Computed values

* NH2- and NH-covered beta-phase Si3N4(0001) (6.0 and 6.0 per nm², respectively), C atom (in C3H9AlNO; bonded to 3 H and C; one of 2 alike) of the adsorbed product of the step N-AlMe(OiPr)* + NH3 → N-Al(NH2)(OiPr)* + CH4 (earlier: AlMe2(OiPr) monomer binds at N-H and loses Me as CH4), areal coverage of 0.67 per square nanometer: r2SCAN+rVV10 (remark: the product may have lower forms) carbon–hydrogen bond length 1.09 Å, C–C bond length 1.53 Å, vertical offset Δz from the highest non-H atom of the pre-adsorption surface 2.2 Å
* dried a-SiO2 slab with a free OH coverage of 1.4 nm⁻² and strained Si exposed at the surface, C atom (bonded to 2 H, C and S) of intact adsorbed BuSH, areal coverage of 0.69 per square nanometer: r2SCAN+rVV10 (remark: one small patch, and a learned potential made the glass; the surface is metastable, as it has a lower form) carbon–hydrogen bond length 1.09 Å, C–C bond length 1.52 Å, carbon–sulfur bond length 1.83 Å, vertical offset Δz from the highest non-H atom of the pre-adsorption surface 0.6 Å
* Ir(111) surface with a 1/4 ML (2×2) oxygen overlayer in fcc hollow sites, C atom (bonded to H and 2 C, and to Ir of the surface; C-C 1.49 to 1.54 Å, C-surface Ir 2.10 Å) of intact adsorbed pyrrole, areal coverage of 0.98 per square nanometer: r2SCAN+rVV10 (remark: a bond of the surface opens) carbon–hydrogen bond length 1.09 Å, vertical offset Δz from the highest non-H atom of the pre-adsorption surface 0.8 Å
* clean α-Al2O3(0001), C atom (bonded to H, O and 2 C; one of 4 alike) of intact adsorbed Ti(OiPr)4, areal coverage of 0.73 per square nanometer: r2SCAN+rVV10 carbon–hydrogen bond length 1.09 Å, carbon–oxygen bond length 1.44 Å, C–C bond length 1.52 Å, vertical offset Δz from the highest non-H atom of the pre-adsorption surface 3.0 Å
* Ru(0001), with a quarter layer of O in hcp hollows (2×2), C atom (in C2H6ClSi; bonded to 3 H and Si; one of 2 alike) of reacted SiMe2Cl2 (split into C2H6ClSi (on O and Ru) and Cl (on Ru)), coverage 0.99 per nm²: r2SCAN+rVV10 (remark: other products may be lower) carbon–hydrogen bond length 1.09 Å, carbon–silicon bond length 1.84 Å, vertical offset Δz from the highest non-H atom of the pre-adsorption surface 2.9 Å
* gaseous isopropylamine (iPrNH2), C atom (bonded to H, N and 2 C), isolated molecule: r2SCAN+rVV10 carbon–hydrogen bond length 1.10 Å, carbon–nitrogen bond length 1.47 Å, C–C bond length 1.52 Å
* bare TiN(100), C atom (bonded to H, 2 C and Co; one of 2 alike) of intact adsorbed CoCp(CO)2, coverage 0.86 per nm²: r2SCAN+rVV10 (remark: partly dissociated, with a bond stretched by over 18%) carbon–hydrogen bond length 1.08 Å, minimum C–C bond length 1.42 Å, largest bond length d(C–C) 1.44 Å, carbon–cobalt bond length 2.23 Å, vertical offset Δz from the highest non-H atom of the pre-adsorption surface 3.6 Å
* gaseous hexafluoroacetylacetone (enol) (Hhfac), C atom (bonded to H and 2 C), isolated molecule: r2SCAN+rVV10 carbon–hydrogen bond length 1.08 Å, minimum C–C bond length 1.36 Å, largest bond length d(C–C) 1.43 Å
* gaseous fluorotrimethylsilane (SiMe3F), C atom (bonded to 3 H and Si; one of 3 alike), molecule in vacuo: r2SCAN+rVV10 carbon–hydrogen bond length 1.09 Å, carbon–silicon bond length 1.86 Å
* clean Mo(110), C atom (in C2H6Al; bonded to 3 H and Al) of reacted AlMe2Cl (split into C2H6Al (on Mo) and Cl (on Mo)), areal coverage of 0.89 per square nanometer: r2SCAN+rVV10 (remark: other products may be lower) carbon–hydrogen bond length 1.09 Å, carbon–aluminum bond length 1.96 Å, vertical offset Δz from the highest non-H atom of the pre-adsorption surface 3.9 Å
* hydroxylated m-HfO2(-111) with terminal and bridging OH coverages of 2.3 and 2.3 nm⁻², C atom (bonded to H and 2 N; C-N 1.33 to 1.34 Å) of intact adsorbed 1,2,4-triazole, areal coverage of 0.76 per square nanometer: r2SCAN+rVV10 carbon–hydrogen bond length 1.08 Å, vertical offset Δz from the highest non-H atom of the pre-adsorption surface 1.5 Å
* H–Si(100)(2×1) with one Si–H bond per dimer atom, C atom (in C5H9O2; bonded to 3 H and C; one of 2 alike) of reacted acetylacetone (enol) (turned into C5H9O2 (with H from the slab, on Si)), areal coverage of 0.85 per square nanometer: r2SCAN+rVV10 (remark: other products may be lower) carbon–hydrogen bond length 1.09 Å, C–C bond length 1.52 Å, vertical offset Δz from the highest non-H atom of the pre-adsorption surface 2.8 Å
* gaseous tricarbonyl(2,3-dimethylbutadiene)ruthenium (Ru(dmbd)(CO)3), C atom (bonded to 3 H and C; one of 2 alike), molecule in vacuo: r2SCAN+rVV10 carbon–hydrogen bond length 1.09 Å, C–C bond length 1.50 Å
* clean W(110), C atom (bonded to 3 H and O) of intact adsorbed MeOH, areal coverage of 0.88 per square nanometer: r2SCAN+rVV10 carbon–hydrogen bond length 1.09 Å, carbon–oxygen bond length 1.45 Å, vertical offset Δz from the highest non-H atom of the pre-adsorption surface 3.3 Å
* ordered Hf0.5Zr0.5O2 (Pc), C–H complex (C_O–H_i), orthorhombic (polar), (001) planes occupied alternately by Hf and Zr, defect charge +3, O site with CN = 3, C1 local symmetry: RPBE at r2SCAN's lattice (remark: the structure may be metastable in r2SCAN) C-H bond distance at the defect site 1.101 Å
* gaseous N,N'-di-tert-butylacetamidine (HtBu-amd), C atom (bonded to 3 H and C; C-C 1.53 Å; the 2nd highest in binding energy of 3 such; one of 3 alike), isolated molecule: r2SCAN+rVV10 carbon–hydrogen bond length 1.09 Å
* gaseous hydrogen cyanide (HCN), C atom (bonded to H and N), isolated molecule: r2SCAN+rVV10 carbon–hydrogen bond length 1.07 Å, carbon–nitrogen bond length 1.15 Å